Calculated properties

Crystal; Symmetry; Case; Functional; Remark; Surface energy [J/m²]; measured
GaNa₆Ge₂; C2/m; (010) face; r²SCAN+rVV10; perhaps lowered by a distortion; 0.23; -
Ti₂ZrO; Cc; (021) face; r2SCAN; -; 1.90; -
ZrCu4Ag; F-43m; (111) surface; PBEsol; -; 1.84; -
Ni4Si; I4/m; (310) surface, no spin; r2SCAN; -; 2.33; -
tetragonal calcium titanate perovskite; -; (310) face; r2SCAN; -; 1.27; -
silicon disulfide; Fd-3m; (100) face; r2SCAN; -; 0.34; -
Sr2CoAl8; P4/mmm; (001) surface, no spin; r2SCAN; -; 0.19; -
SnGa₂MgN₄; I-42m; (102) face; r2SCAN; -; 1.88; -
β-molybdenum diboride; R-3m; (01-15) face; r2SCAN; -; 2.93; -
Cu2MgGeTe4; I-42m; (112) surface; r2SCAN; may be polar; 0.40; -
Ta₅N₆; P6₃/mcm; (11-23) face; PBEsol; -; 2.36; -
Ba5Bi2O2; P4/mmm; (101) surface; r²SCAN+rVV10; -; 0.60; -
ordered HgGe₀.₅Si₀.₅As₂; I-4; (103) face; r²SCAN+rVV10; -; 0.69; -
TaCuO₃; C2/m; (010) face; r²SCAN+U; -; 0.96; -
BeGeN2; I-42d; (102) surface; r²SCAN+U; -; 2.44; -
PbCdCa; P-62m; (20-21) face; r2SCAN; -; 0.65; -
PbSc₃O; Pm-3m; (211) face; r²SCAN+rVV10; -; 1.19; -
epsilon-Fe2N-type ditungsten carbide; -; (10-10) face; r2SCAN; -; 3.16; -
In₂RhEu; Cmcm; (170) face; r2SCAN; -; 0.92; -
strontium yttrium oxide; Cmcm; (001) face; r2SCAN; -; 1.14; -
SnPdS; P2₁3; (201) face; r2SCAN; -; 0.94; -
La3Ge2Cl; Immm; (010) surface; r2SCAN; -; 0.65; -
tin diselenide; Fd-3m; (311) face; r2SCAN; -; 0.32; -
Sn5SbTe4; R-3m; (0001) surface; r²SCAN+rVV10; -; 0.42; -
InNiTm₄; F-43m; (110) face, no spin; r2SCAN; -; 1.28; -
In; Fm-3m; (311) surface; r²SCAN+rVV10; -; 0.55; In (I4/mmm): mean surface energy = 0.63 J/m² (generally measured just below the melting point)
HfVMo; Imma; (112) surface; r2SCAN; -; 2.68; -
Bi₃SbO₇; P-1; (110) face; r2SCAN; -; 0.40; -
Ca₄GeO₆; R-3c; (10-11) face; r2SCAN; -; 1.25; -
TiCo₂Si; Fm-3m; (111) face; r2SCAN; -; 2.75; -
Co₄Fe₃Si; I4/mmm; (116) face; r2SCAN; -; 2.68; -
SnZr₃O₈; I-42m; (110) face; r²SCAN+rVV10; -; 1.91; -